| formula | space group | case | functional | remark | result |
|---|---|---|---|---|---|
| NbW | No. 67 | - | DFT-PBEsol | - | electronic density of states near the Fermi level (within about 0.2 eV) 0.623 states/eV per atom |
| PdAuSn8 | C222 | (010) surface, 5.9 Å film | WC | doubtful: the k-mesh, or the interpolation on it, may be too coarse | electronic density of states near the Fermi level (within about 0.2 eV) 0.183 states/eV per atom |
| HfTi$_2$N$_3$ | No. 164 | (10$\bar{1}$0) slab, 5.3 Å thin film | AM05 | - | electronic density of states near the Fermi level (within about 0.2 eV) 0.510 states/eV per atom |
| Fe2SSe | P4mm | sheet, 2 layers | DFT (LDA) | doubtful | electronic density of states near the Fermi level (within about 0.2 eV) 0.618 states/eV per atom |
| AgAl$_5$ | No. 12 | (100) slab, 21.0 Å thin film | optB86b-vdW | doubtful | electronic density of states near the Fermi level (within about 0.2 eV) 0.383 states/eV per atom |
| CoNiSe$_4$ | No. 10 | (110) slab, 8.7 Å thin film | DFT-PBEsol | - | electronic density of states near the Fermi level (within about 0.2 eV) 0.802 states/eV per atom |
| Zr2WTiSe8 | P2/m | sheet, 1 layer | vdW-DF-cx | - | electronic density of states near the Fermi level (within about 0.2 eV) 0.555 states/eV per atom |
| B2 MnPd | No. 221 | (110) slab, 8.7 Å thin film | LDA (VWN) | not the ground state | electronic density of states near the Fermi level (within about 0.2 eV) 0.573 states/eV per atom; degree of spin polarisation around E$_F$ -43.80 %; largest local magnetic moment (spin contribution) 3.968 μ_B |
| ordered Hf$_{0.5}$Zr$_{0.5}$N | No. 123 | (110) slab, 9.1 Å thin film | DFT-PBE | - | electronic density of states near the Fermi level (within about 0.2 eV) 0.456 states/eV per atom |
| GdTl$_3$ | No. 221 | (111) slab, 5.5 Å thin film | WC | doubtful | electronic density of states near the Fermi level (within about 0.2 eV) 1.145 states/eV per atom; degree of spin polarisation around E$_F$ -31.14 % |
| Si$_3$CGe$_2$ | No. 156 | (11$\bar{2}$0) slab, 5.5 Å thin film | DFT-PBE | - | electronic density of states near the Fermi level (within about 0.2 eV) 0.402 states/eV per atom |
| LiZrTa | No. 194 | (10$\bar{1}$0) slab, 12.4 Å thin film | DFT-PBE | - | electronic density of states near the Fermi level (within about 0.2 eV) 1.065 states/eV per atom |
| Au | - | (111) surface slab, thickness ≈ 13 Å | DFT-PBEsol | - | electronic density of states near the Fermi level (within about 0.2 eV) 0.268 states/eV per atom |
| Zr$_2$Al | No. 140 | (101) slab, 16.9 Å thin film | DFT-r2SCAN | - | electronic density of states near the Fermi level (within about 0.2 eV) 1.034 states/eV per atom |
| rock-salt AlAs | - | (001) slab, 7.9 Å thin film | DFT-PBEsol | - | electronic density of states near the Fermi level (within about 0.2 eV) 0.539 states/eV per atom |
| La$_2$Ni$_2$In | No. 127 | (100) slab, 7.5 Å thin film | DFT (LDA) | - | electronic density of states near the Fermi level (within about 0.2 eV) 0.734 states/eV per atom |
| Ni2TlS2 | - | (101) film, about 7 Å thick, with Se for the outermost S | DFT-PBEsol | - | electronic density of states near the Fermi level (within about 0.2 eV) 0.990 states/eV per atom |
| HfTe$_2$ | No. 164 | 2D sheet, 3 layers thick | optB88-vdW | - | electronic density of states near the Fermi level (within about 0.2 eV) 0.270 states/eV per atom |
| L10 NiFe | - | (110) slab, 7.0 Å thin film | DFT-PBEsol | - | electronic density of states near the Fermi level (within about 0.2 eV) 1.063 states/eV per atom; degree of spin polarisation around E$_F$ -63.14 %; largest local magnetic moment (spin contribution) 2.876 μ_B |
| VNbCN | No. 156 | (11$\bar{2}$0) slab, 5.8 Å thin film | DFT-PBEsol | - | electronic density of states near the Fermi level (within about 0.2 eV) 0.780 states/eV per atom |
| D023 TiAl3 | I4/mmm | (100) surface, 7.8 Å film | DFT-PBE | - | electronic density of states near the Fermi level (within about 0.2 eV) 0.630 states/eV per atom |
| CuO | No. 131 | - | DFT-PBE | - | electronic density of states near the Fermi level (within about 0.2 eV) 0.541 states/eV per atom; avg. Fermi velocity v$_F$ 3.064 10⁵ m/s |
| ordered Zr$_{0.5}$Ti$_{0.5}$Si | No. 26 | (010) slab, 5.2 Å thin film | DFT-PBE | - | electronic density of states near the Fermi level (within about 0.2 eV) 1.244 states/eV per atom |
| PtNiZn$_2$ | No. 47 | (110) slab, 10.7 Å thin film | vdW-DF-cx | - | electronic density of states near the Fermi level (within about 0.2 eV) 0.377 states/eV per atom |
| HfTa$_4$C$_5$ | No. 12 | (100) slab, 18.2 Å thin film | DFT-r2SCAN | - | electronic density of states near the Fermi level (within about 0.2 eV) 0.298 states/eV per atom |
| ordered HfSi$_{0.5}$Sn$_{0.5}$ | No. 11 | (010) slab, 3.9 Å thin film | DFT-PBEsol | - | electronic density of states near the Fermi level (within about 0.2 eV) 0.884 states/eV per atom |
| CoNiSi4 | R-3m | (11-20) surface, 5.7 Å film | DFT-PBEsol | - | electronic density of states near the Fermi level (within about 0.2 eV) 0.573 states/eV per atom |
| FeSb$_2$ | No. 58 | (010) slab, 9.6 Å thin film | DFT-PBEsol | doubtful | electronic density of states near the Fermi level (within about 0.2 eV) 0.821 states/eV per atom |
| Hf$_2$Mo$_2$CN | No. 65 | (100) slab, 10.4 Å thin film | DFT-PBE | - | electronic density of states near the Fermi level (within about 0.2 eV) 0.787 states/eV per atom |
| ReFe$_3$ | No. 194 | (0001) slab, 8.0 Å thin film | DFT-PBE | doubtful | electronic density of states near the Fermi level (within about 0.2 eV) 1.549 states/eV per atom |
| ordered TiGe$_{0.5}$Si$_{1.5}$ | No. 13 | (001) slab, 8.6 Å thin film | DFT-r2SCAN | - | electronic density of states near the Fermi level (within about 0.2 eV) 0.610 states/eV per atom |
| CuSe2 | Pnnm | (100) surface, 9.9 Å film | DFT (LDA) | - | electronic density of states near the Fermi level (within about 0.2 eV) 0.572 states/eV per atom |